Calculated properties

According to DFT (PBEsol), ordered Na₀.₅Li₁.₅SrS₂ (Cm) has a mean electronic dielectric constant ε∞ of 4.300 and a polarization-averaged long-wavelength refractive index of 2.074.
According to DFT (PBEsol), Mg₂Cd₂Hg₂TeS₅ (C2) (remark: doubtful) has a mean electronic dielectric constant ε∞ of 7.123 and a polarization-averaged long-wavelength refractive index of 2.669.
According to vdW-DF-C09, MgSc₂Sn (P4/mmm) has a calculated bandgap of 0.00 eV.
At the DFT (PBEsol) level, LaAgMo₂O₈ (I-4) shows an ε(0) of 14.2.
According to PET-MAD-S 1.6+D3(BJ) (machine-learned potential), Rb₂AgAuTe₂ (P-6m2) has a softest optical mode frequency at q = 0 (negative if unstable) of 36.48 cm-1.
According to PET-OMat-S (machine-learned potential), GdTeSe₂O (P4/nmm) (shear strain of +2.4% between the [100] and [001] directions) (remark: without LO-TO splitting) has a highest optical phonon frequency at Γ of 435 cm-1.
At the evGW0@r2SCAN level, fluorite-type SrCl₂ (ε = -2.4% along [110], all other strain components zero) shows a calculated minimum vertical band gap of 8.603 eV. As measured, unstrained SrCl2 (Fm-3m) has a band gap of 7.5 eV.
According to SevenNet-l3i5 (machine-learned potential), Nb₆C₂ON₃ (Cm) has an atomic volume of 11.9 A^3/atom.
At the DFT (r2SCAN) level, GaAl₄N₂P₃ (I-4m2) (biaxially strained by +1.6% in the (001) plane) shows a calculated minimum vertical band gap of 0.418 eV.
According to r2SCANh, CdSnZn₂Te₄ (I-4) (uniaxially strained by -1.5% along [001]) has a calculated bandgap of 0.98 eV.
According to r2SCAN+rVV10, Co₄Ti₃Fe (Im-3m) has an atomic volume of 12.7 A^3/atom.
At the PET-OMat-S (machine-learned potential) level, Ta₂NbCN₂ (Pm) shows an atomic volume of 11.8 A^3/atom.